{"formula": "chromatite (calcium chromate)", "xc": "r2SCAN meta-GGA", "remark": "without LO-TO splitting", "ω_max(Γ) [cm-1]": 944}
{"formula": "LuNbN2", "sg": "P63/mmc", "xc": "r2SCAN+rVV10 with independent particles and HSE06's gap, where absorption reaches 1 per μm", "remark": "by direct transitions alone, 0.08 eV above the indirect gap", "E(α = 1 μm⁻¹) [eV]": 0.74}
{"formula": "RbGeF3", "sg": "P2_1/m, #11", "xc": "r2SCAN meta-GGA", "formation energy from the elements [eV atom⁻¹]": -2.64}
{"formula": "HfZnAl2", "sg": "P3_121, #152", "xc": "r2SCAN meta-GGA", "line resistivity at 8 nm linewidth and 300 K (square cross-section, r2SCAN) [μΩ cm]": 24.1}